First-principles data

A Ga atom (bonded to 5 O at 1.86 to 2.18 Å) in amorphous InGaZnO4 generated with a cooling rate of 270 K/ps (defect-free, quenched sample 7) was studied in DFT (r2SCAN) (remark: such values missed their lab check; a learned potential made the glass), where its quadrupole interaction constant C_Q of the ⁷¹Ga nucleus equals -16.1 MHz and its ηQ equals 0.81.